Calculated properties

tetragonal CuAgZnGeS4 (#82); PBEsol; theoretical Eg^dir 0.308 eV